Computed values

NaTiIrSn [F-43m] by r2SCANh → median of the energy distribution of optical transitions 3.775 eV
triclinic RuP$_4$ by HSE06 → median of the energy distribution of optical transitions 5.006 eV